| crystal | space group | system | functional | remark | result |
|---|---|---|---|---|---|
| the hcp Ru(0001) / MnP-type PtSi(010) junction | - | listed from the bottom up, matched at 16:3 surface cells, strained by up to 2.5%, each crystal's close-packed rows turned from the last one's by 8° | RPBE | the same calculation in r2SCAN missed its lab check; an idealized interface; a lower structure may exist | Wa for PtSi over Ru 2.83 J m-2 |
| reaction 3 MoCl5(g) + SiCl4(g) + 19/2 H2(g) → Mo3Si(s) + 19 HCl(g) | - | - | optB88-vdW//rev-vdW-DF2 | this method missed its lab check, putting depositions too far uphill | electronic contribution to the reaction energy 5.14 eV; free energy change of the reaction at 200 °C, 1 bar of each gas 1.34 eV; free energy change of the reaction at 300 °C, 1 bar of each gas 0.55 eV; free energy change of the reaction at 400 °C, 1 bar of each gas -0.24 eV |
| a-Al2O3 (7.2 OH/nm²) | - | reaction [C6H5S]* + MoO2Cl2 → Cl* + [C6H5S]MoO2Cl at a full inhibitor layer of benzenethiol (bound by PhSH + OH* → C6H5S* + H2O; 2.7 per nm²), 1.11 nm² supercell | optB88-vdW//r²SCAN+rVV10 | not checked against measurements; from a constrained structure, not a true saddle; one patch of a glass that a learned potential made; the slab has a lower form | energy of the transition state with respect to the separated reactants -1.02 eV; surface reaction barrier starting from the adsorbed state 0.22 eV |
| reaction MoCl5(g) + 2 SiHCl3(g) + 9/2 H2(g) → MoSi2(s) + 11 HCl(g) | - | - | ωB97M(2) with measured sublimation enthalpies and rev-vdW-DF2's formation energy of the solid | the same calculation in ωB97M-V missed its lab check | ΔHr at 298 K 2.32 eV |
| amorphous InGaZnO4 of low density (5.24 g/cm³) | - | O atom (of a hydroxyl; neighbours Zn at 2.11 Å (which has 4 O), In at 2.28 Å (6 O), In at 2.37 Å (6 O); H at 0.975 Å; 0.97 Å from the defect) at interstitial H (charge +1; as a hydroxyl; nearest metals Zn at 2.5 Å, Zn at 2.5 Å, In at 2.8 Å, In at 2.8 Å and Ga at 2.9 Å) | HSE06 on r²SCAN geometries | such values missed their lab check; a learned potential made the glass; includes a lasting rearrangement of the glass | ¹⁷O quadrupolar coupling constant C_Q -5.87 MHz; quadrupole asymmetry parameter η 0.41 |
| α-GaN | - | Ge_N center, total magnetic moment 1 μB for q = 0 and 0 μB for q = -1 | hybrid DFT (HSE06) | such barriers missed their lab check, and real ones can be far lower | classical e⁻ capture barrier (CCD curve crossing, q_initial = 0) 0.28 eV; Marcus barrier for conduction-band electron capture by the 0 charge state 0.32 eV; nonradiative hole capture barrier in the Marcus approximation, charge state -1 before capture 0.81 eV |
| H transfer from adsorbed CH3OH to adsorbed acac, giving Hacac* + CH3O*, on Ru(0001) | - | Hacac: acetylacetone (enol), acac: acetylacetonate | harmonic transition-state theory on RPBE//rev-vdW-DF2 | - | log₁₀(k1/s⁻¹), forward step, per site with θ = 1 for each adsorbed reactant, T = 200 °C 9.3; log₁₀(k1/s⁻¹), forward step, per site with θ = 1 for each adsorbed reactant, T = 300 °C 9.8; log₁₀(k1/s⁻¹), forward step, per site with θ = 1 for each adsorbed reactant, T = 400 °C 10.1; log10 of the reverse rate constant in s⁻¹ at 300 °C, per site at unit coverages 10.6 |
| gas-phase ion-pair formation e⁻ + n-C5H12 → nBu⁺ (rearranged) + CH3⁻ + e⁻ | - | parent molecule: pentane | PBE0-D3(BJ)//ωB97X-D3(BJ) | not checked against measurements | 0 K thermochemical limit for the reaction 10.78 eV |
| transition state of the gas-phase reaction MoO2Br2 + SiH3NHSiH3 → MoO(N(SiH3)2)(OH)Br2 | - | singlet path; second reactant: a molecular model of an imide bridge; surface modeled: silicon nitride | ωB97X-D3(BJ) | - | abs(ν_imag) 1271 cm^-1; Hirshfeld charge of the first reactant fragment 0.05 e |
| SiO2 on a 4H-SiC(11-20) substrate | - | Si atom (bonded to 4 C at 1.78 to 1.90 Å; bonded to the added C; 5.1 Å into the 4H-SiC from the interface) at interstitial C (charge 0; spin moment 2 μB; 6.4 Å into the 4H-SiC from the interface) in a stack | r²SCAN ΔSCF on HSE06 geometries | atoms' shifts narrowly missed their lab check; one small model of the interface; the mean of any spin-split line; the frozen core made Si's shifts 12% too large in test molecules | Si 2p binding energy shift with respect to the same atom without the defect -0.37 eV |
| gas-phase negative ion formation via e⁻ + HNCO → HNC + O⁻ | - | parent molecule: isocyanic acid | r²SCAN-D4//ωB97X-D3(BJ) | not checked against measurements | 0 K thermochemical limit for the reaction 4.65 eV |
| β-Si3N4 | - | Hf_Si–Si_N center, Cs geometry, charge q = +3 | PBEsol at r²SCAN's lattice | further local modes may be missing | minimum Si-N bond distance at the defect site 1.667 angstrom |
| amorphous In-Zn oxide (In:Zn = 5:1) | - | In atom (bonded to 5 O; 3.58 Å from the defect) at an O vacancy holding one H (charge +1; as H on metal; the missing O was bonded to 1 In and 2 Zn; nearest metals In at 1.8 Å, Zn at 2.1 Å, Zn at 2.7 Å, In at 3.6 Å and In at 3.6 Å) | HSE06 on r²SCAN geometries | such values missed their lab check, which had only other elements; a learned potential made the glass | ¹¹⁵In NQCC (C_Q) -70 MHz |
| wurtzite AlN alloyed with Mg and Ti at 16.7% and 16.7% of the cation sites, respectively | - | (0001) thin film under 0% biaxial strain, one quasirandom Al32Mg8Ti8N48 supercell | DFT (r2SCAN) | the same calculation in r2SCAN+rVV10 missed its lab check | high-frequency dielectric constant perpendicular to the c axis 4.93; optical dielectric constant along the c-axis 5.23 |
| α-quartz SiO2 | P3_221 | Be_Si center, total magnetic moment 1 μB for q = +1 and 0 μB for q = 0 | DFT (r2SCAN) | the same atoms are lower as another defect; the spin is unsure; from an extrapolated curve; such values missed their lab check | energy released on relaxing charge state +1 from the equilibrium geometry of charge state 0 to its own 0.85 eV; SHR in charge state +1, from the geometry of charge state 0 23 |
| antipolar Pbca-Hf0.5Zr0.5O2 with 6.25% of the host cations replaced by indium and 6.25% by tantalum | - | cell and ions relaxed to zero stress, single Hf14Zr14In2Ta2O64 SQS cell | DFT (r2SCAN) | not checked against measurements | ΔE relative to the polar Pca2_1 phase -10.8 meV per formula unit |
| the gas-phase dissociative ionization e⁻ + PtOF2 → PtF2⁺ + O + 2 e⁻ | - | - | r²SCAN-D4//ωB97X-D3(BJ) | not checked against measurements | 0 K thermochemical limit for the reaction 14.26 eV |
| MoC | P-6m2 | Al diffusing by the vacancy mechanism, on the C sublattice, in a pair with one C vacancy | PBEsol on r²SCAN geometries | not checked against measurements | impurity–vacancy binding energy (positive if attractive) 0.31 eV |
| amorphous In-Ga-Zn-O (In:Ga:Zn = 4:2:3) | - | O atom (bonded to 2 In and 1 Ga at 1.84 to 2.19 Å), pristine structure from quench run 6 | r²SCAN with semicore states | such values missed their lab check; a learned potential made the glass; the sign means little, as η is near 1 | ¹⁷O quadrupolar coupling constant C_Q 4.74 MHz |
| Zn2SnO4 | P4122 | La on Zn's site, on the 4c site with 4 O neighbours at a mean 1.99 Å | DD-RSH-CAM | - | d_min(La–O), q = +1 2.20 angstrom; magnitude of the La displacement from its lattice site for defect charge +1 0.05 angstrom |
| gas-phase dissociative ionization e⁻ + GeCl3(OiPr) → GeCl3⁺ + OiPr + 2 e⁻ | - | - | PBE0-D3(BJ)//ωB97X-D3(BJ) | not checked against measurements | 0 K thermochemical limit for the reaction 12.04 eV |
| F-covered W(110) at a coverage of 3.5 F atoms/nm², starting from the clean surface | - | 0.85 nm² surface cell | rev-vdW-DF2//r²SCAN+rVV10 | r2SCAN+rVV10 missed its lab check on level shifts | Φ 5.19 eV; change in surface work function compared with the surface before modification 0.19 eV |
| initial intermediate in aqueous-phase Si–O bond breaking by NH3 in the Si(OH)2F–OSiH3 cluster model of SiO2 | - | 3 further explicit waters, etchant at 1 mol/L, associative path; at this point: adduct | ωB97M-V/SMD//B3LYP-D4 | - | Wiberg index of the scissile Si–O bond to the leaving group 0.67; intrinsic atomic orbital partial charge on the central silicon atom 1.90 e; q_IAO(leaving O) -1.03 e; Si–N Wiberg index for the newly created bond 0.42 |
| alpha-Ga2O3 | R-3c | Zn on Ga's site, charge -1 | DFT (PBEsol) | - | smallest eigenvalue of the on-site force-constant matrix of Zn 7.0 eV/Å²; Zn self-force constant in the principal direction of intermediate stiffness 12.7 eV/Å²; Zn self-force constant along the stiffest principal axis 12.7 eV/Å² |
| Ti-doped polar orthorhombic HfO2 (Pca2₁) with Ti on 9.38% of cation sites | - | σ = 0, Hf29Ti3O64 SQS (one configuration), monodomain, direction 1 = longest axis, direction 3 = +P defined from the fluorite structure | DFT-LDA | not checked against measurements | piezoelectric constant e33 -1.75 C m⁻²; piezoelectric constant e31 -2.09 C m⁻²; piezoelectric constant e32 -1.76 C m⁻²; piezoelectric constant e15 -0.38 C m⁻²; piezoelectric constant e24 0.76 C m⁻² |
| polar orthorhombic (Pca21) HfO2 with La on 6.25% of the cation sites and compensating vacancies on 1.56% of the O sites, with the dopants filling adjacent cation planes in turn, normal to the polar phase's c axis | - | stress-free, Hf30La2O63 cell | DFT (PBEsol) | not checked against measurements | cell parameter a 5.249 angstrom; unit-cell parameter b 5.052 angstrom; unit-cell edge c 5.074 angstrom |
| ferroelectric LiNbO3 | - | Y_Li center | DD-RSH-CAM | a further charge may be stable | maximum stable charge state 2 e; q_min (lowest stable charge state) 0.00 e |
| OH adsorbed on Si(111) with monolayer CH3 termination of the top Si atoms | - | molecularly adsorbed at 0.87 per nm² | r²SCAN+rVV10 | a bond of the surface opens | shortest adsorbate–surface O–Si distance 1.70 angstrom; largest change in O-H bond length on adsorption -0.008 angstrom |
| reaction Ta(N(CH3)2)3N* + H* → Ta(N(CH3)2)2N* + HN(CH3)2* on N-terminated ε-TaN(10-11) | - | - | optB88-vdW//rev-vdW-DF2 | this method puts whole depositions too far uphill | ΔEr (each adsorbed species calculated separately) -0.14 eV |
| gas-phase reaction AlMe2(acac) → AlMe2 + acac | - | acac: acetylacetonato | PBE0-D3(BJ) | - | Al-O bond distance to the departing ligand in the reactant complex 1.846 angstrom; overall Wiberg-Mayer bond order between the leaving ligand and the rest of the complex 0.96; QTAIM charge of the leaving ligand in the reactant -0.88 e; unrelaxed electronic dissociation energy 633 kJ/mol |
| wurtzite-type GaN with yttrium substituted on 8.33% of the cation sites | - | zero external stress, single Ga44Y4N48 SQS cell, lowest-lying free (unconstrained) switching path found, 48-f.u. cell | DFT-LDA | not checked against measurements | ferroelectric switching energy barrier 102.6 meV per formula unit |
| dissociation of adsorbed SiH3 into adsorbed SiH2 and an adsorbed H atom on Ni-terminated δ-Ni2Si(100) (axes b < a < c) | - | - | harmonic transition-state theory on r²SCAN+rVV10//rev-vdW-DF2 | the same calculation in rev-vdW-DF2 missed its lab check on barriers | decadic logarithm of the forward rate coefficient in s⁻¹ at 200 °C 9.4; decadic logarithm of the forward rate coefficient in s⁻¹ at 300 °C 10.1; decadic logarithm of the forward rate coefficient in s⁻¹ at 400 °C 10.7; log10 of the reverse rate constant in s⁻¹ at 300 °C, per site at unit coverages 13.0 |